Simulation summary

YLa$_2$Mg [P4mm] by OFR2 -> average volume per atom 31.6 Å³/atom
Ga$_2$B$_2$P$_3$Sb [R3m] by HSE06 -> calculated lowest direct band-gap energy E$_{dir}$ 1.281 eV, hole effective mass (harmonic mean over directions) 0.243 mₑ
Ba2LaTaO6 [P21/c] by PBEsol -> static relative permittivity 38.8 [expt.: Ba2LaTaO6 (phase not stated): static permittivity = 37.1 (ceramic, microwave frequency)]
Al$_2$InN$_3$ [Cmc2$_1$] by PBEsol -> E$_{form}$ -1.02 eV/atom
YH2S2Cl [P21/m] by r2SCAN -> average distance from Y to its 8 nearest neighbors 2.844 Å
BiGaS$_4$ [Cmmm] by r2SCAN (remark: without LO-TO splitting) -> highest-frequency Γ mode without LO–TO splitting 306 cm^-1
CuCNTe [P6$_3$mc] by PET-OMat-S (machine-learned potential) -> elastic stiffness coefficient c$_{44}$ 6.34 GPa, ν$_{VRH}$ 0.338, polycrystalline longitudinal sound velocity 3.722 km/s, v$_t$ (polycrystal) 1.842 km/s, Debye temperature Θ$_D$ from the average sound velocity 213.9 K
CoNb$_2$ [I4/mcm] by HSE06 -> electronic density of states near the Fermi level (within about 0.2 eV) 0.629 states/eV per atom
BiSr$_2$I [R-3m] by HISS -> average volume per atom 41.3 Å³/atom
AlAgCu$_2$S$_4$ [I-42m] by LDA -> average volume per atom 18.2 Å³/atom
B$_3$PAsSb [Cm] by HLE17 -> electron effective mass 0.33 mₑ
PtWNb$_2$ [Immm] by PET-OMat-S (machine-learned potential) -> average volume per atom 17.1 Å³/atom